{"formula": "ruthenium monoaluminide", "sg": "Pm-3m", "case": "P randomly substituted for Al, 12% of Al sites, equivalent to 6.1 per 100 total lattice sites", "xc": "r2SCAN on PBEsol geometries", "electronic density of states at the Fermi energy, N(E_F) [states/(eV atom)]": 0.67}